DFT results

Compound, Space group, Case, Theory, Result
GaAlB2N4, R3m, at 6 GPa, HSE06, calculated band gap 4.0 eV
Ga₂SSe₂TeZn, "P1, No. 1", -, GGA-PBEsol, electron effective mass 0.14 m0